Calculated properties

Within RPBE//rev-vdW-DF2, H* on Si-precovered, Ni/Si-terminated NiSi(111) (2.6 Si*/nm²) (periodic surface cell of 1.16 square nanometres) (remark: the same calculation in rev-vdW-DF2 missed its lab check on clean surfaces) is found to have a formation energy relative to H2(g) of -0.29 eV and a change in adsorption energy relative to the clean surface (positive = weaker binding) of 0.24 eV.

Within HSE06-D3(BJ)//r2SCAN+rVV10, the etch step H2O2(g) → H2O (near the surface, with no covalent bond to it) + O (on the site's own Si and its neighbour Si), with the surface's Si-Si parted (the first reaction of H2O2 near the Si-O back bond of (*O)(*Si)(*SiH)SiH; O inserted in one of its back bonds) on Si(100)-(2×1), with one H on each dimer atom (1.18 nm² cell) (remark: r2SCAN+rVV10 missed its lab check on barriers; another bond may react more easily) is found to have an energy barrier from the adsorbed reactants to the transition state of 0.90 eV, an energy of the transition state with respect to the infinitely separated reactants of 0.60 eV, an Ea,rev of 6.24 eV and an overall Ea (max. rise from any state to a later state) of 0.90 eV.

Within transition-state theory on optB88-vdW//r2SCAN+rVV10, the reaction HfCl4 → HfCl3* + Cl* at a full inhibitor layer of 1,2,4-triazole (bound by triazole → C2H3N3*; 3.8 per nm²) on Ru (0001), bare (at a gas pressure of 10 Pa, in a 1.57 nm² simulation cell) (remark: not checked against measurements; an unconfirmed saddle; the inhibitors move aside, over an unknown barrier; the product can fall back, so it assumes a further step that takes 1 s; with estimated vibrations) is found to have a log10(r_net / s⁻¹) per site at 150 °C, competing reactions neglected of -3.4, a log10(r_net / s⁻¹) per site at 250 °C, competing reactions neglected of -2.6 and a log10(r_net / s⁻¹) per site at 350 °C, competing reactions neglected of -2.1.

Within RPBE//rev-vdW-DF2, SiFI2 on Si-terminated tetragonal MoSi2(112) (remark: the same calculation in rev-vdW-DF2 missed its lab check) is found to have a formation energy referenced to gas-phase HF, SiH4, HI and H2 of -2.69 eV.

Within transition-state theory on optB88-vdW//r2SCAN+rVV10, the reaction ethanedithiol → C2H5S2* + H* (by S-H scission, with the H going to the surface's N; ethanedithiol = 1,2-ethanedithiol) on clean TiN(100) surface (at a gas pressure of 10 Pa, in a 1.16 nm² simulation cell) (remark: r2SCAN+rVV10 missed its lab check on sticking probabilities; its electronic state is in doubt; the product can fall back, so it assumes a further step that takes 1 s) is found to have a log10(r_net / s⁻¹) per site at 150 °C, competing reactions neglected of 1.3, a log10(r_net / s⁻¹) per site at 250 °C, competing reactions neglected of -1.2, a log10(r_net / s⁻¹) per site at 350 °C, competing reactions neglected of -3.2 and a log10(r_net / s⁻¹) per site at 450 °C, competing reactions neglected of -4.6.

Within CCSD(T)//ωB97X-D3(BJ), the gas-phase dissociative ionization e⁻ + BCl2(NH3) → BCl(NH3)⁺ + Cl + 2 e⁻ (remark: not checked against measurements) is found to have a 0 K thermochemical limit for the reaction of 10.87 eV.

Within RPBE, the vacancy left by removing one Hf atom from the Hf/Si-terminated (211) surface of CuAl2-type Hf2Si (most stable termination, unreconstructed) (remark: the same calculation in r2SCAN missed its lab check on pure metals' adatoms; its lowest form is Si vacancy plus Si on Hf's site; this ideal face wouldn't be stable in equilibrium) is found to have an Em (∥ [-111]) of 2.16 eV, an Ea of diffusion ∥ [-111], formation energy included, stoichiometric crystal at 300 °C of 2.71 eV and a migration energy barrier Em along [-111] with respect to the path's lowest metastable configuration of 2.00 eV.

The N_{i} defect in GaN (charge +1, spin 1, about Cs symmetry, nucleus: Ga with 4 N at 1.90 to 1.96 Å, 1.96 Å from the atom with the most spin) was studied in DFT-HSE06 (remark: the isotropic part lacks core polarization), where its principal value of A(⁶⁹Ga) closest to zero equals 38.8 MHz, its ⁶⁹Ga A-tensor eigenvalue of intermediate magnitude equals 39.3 MHz and its largest-magnitude principal value of the ⁶⁹Ga hyperfine tensor equals 73.6 MHz.

A Zn atom (bonded to 4 O; 3.76 Å from the defect) at an O vacancy (charge 0; the missing O was bonded to 2 In and 1 Ga; nearest metals In at 1.7 Å, In at 1.8 Å, Ga at 2.4 Å, In at 3.0 Å and Ga at 3.4 Å) in amorphous In-Ga-Zn-O (In:Ga:Zn = 3:2:1) was studied in DFT-r2SCAN (remark: such values missed their lab check; a learned potential made the glass), where its C_Q(⁶⁷Zn) equals 20.8 MHz and its η (EFG) equals 0.53.

lone copper atom on a free-standing one-layer 1H-WS2 membrane with a small pore of two neighbouring missing S columns (at the highest point of the minimum-energy path through the sheet) was studied in r2SCAN+rVV10, where its atom-to-midplane distance of the sheet equals 0.00 Å, its atoms-in-molecules (AIM) charge on Cu equals 0.00 e, its m_Hirshfeld(Cu) equals 0.09 Bohr magnetons, its M_tot equals 1 Bohr magnetons, its shortest Cu–W interatomic distance equals 2.27 Å and its shortest Cu–S interatomic distance equals 2.44 Å.

F-43m InP with [Be_In] = 1.2×10²¹ cm⁻³ (6.25% of In sites) (neutral dopants in a periodic supercell, lattice constants fixed at the undoped r2SCAN+rVV10 values, without SOC) was studied in TASK on r2SCAN geometries (remark: the same calculation in HSE06 missed its lab check), where its calculated dopant-induced band-gap change ΔEg between host-derived band edges equals 0.004 eV.

Within HSE06 on r2SCAN geometries, F-43m SiGe containing 8.7×10²⁰ cm⁻³ of Ga_Ge defects (3.7% of Ge sites) (long-range-ordered alloy, regularly spaced neutral dopants, constrained to the pristine r2SCAN cell, no SO coupling) (remark: not checked against measurements) is found to have a Fermi level depth below the valence band maximum (undoped host, rigid-band approximation, same hole concentration) of 0.323 eV and a rigid-band density of states at the Fermi level of the undoped host at the same hole concentration of 4.3e+21 per eV per cm³.